| Crystal | Symmetry | System | Method | Result |
|---|---|---|---|---|
| Mo3NbSe8 | P-6m2 | - | r2SCAN+D3(BJ) | a-axis lattice constant 3.346 angstrom; c-axis length 25.68 angstrom; crystal density 6.753 g/cm3; mean nearest-neighbour distance 2.544 angstrom |
| Mn2W5 | C2/m | - | MACE-MPA-0 (machine-learned potential) | Voigt–Reuss–Hill shear modulus 104.8 GPa; isotropic Young's modulus in the Voigt–Reuss–Hill (VRH) scheme 275.1 GPa; polycrystalline Poisson's ratio ν (Hill average) 0.312; longitudinal acoustic velocity (polycrystalline average) 4.830 km/s; aggregate shear-wave velocity VS 2.526 km/s; ΘD (elastic) 342.2 K |
| SrPdIrAl5 | Imm2 | - | r2SCAN meta-GGA | average volume per atom 18.9 A^3/atom |
| BaPdZn3 | Pm-3m | external pressure of 4 GPa | r2SCAN meta-GGA | a-axis lattice constant 4.797 angstrom; crystal density 6.617 g/cm3; mean nearest-neighbour distance 2.597 angstrom; shortest Zn–neighbor distance in the first coordination shell 2.399 angstrom; longest Zn bond length in the first coordination shell 2.399 angstrom; volumetric strain -5.652 % |
| Mg2AlSbN4 | Pmn2_1 | under uniaxial strain of +1.5% in the [001] direction | GLLB-SC | calculated smallest valence-to-conduction band gap at the same k-point 3.570 eV |
| ScTiPt | P-62m | - | PET-OMat-S (machine-learned potential) | bulk modulus B0 119 GPa |
| Ba2AuO2F | R-3m | - | DFT (PBEsol) | heat of formation -2.34 eV/atom |
| LuCu4Al8 | I4/mmm | - | DFT (PBEsol) | heat of formation -0.30 eV/atom |
| Au7AgCuSn3 | Imm2 | under uniaxial strain of +1.2% in the [010] direction | HISS | calculated bandgap energy 0.00 eV |
| In2B6N5P3 | P3m1 | - | r2SCAN meta-GGA | average volume per atom 10.5 A^3/atom |
| AgGa2S3Cl | Cm | - | HSE06 hybrid DFT | calculated smallest valence-to-conduction band gap at the same k-point 2.635 eV |
| Na2LiSbS4 | I-4 | - | WC | calculated bandgap energy 2.07 eV |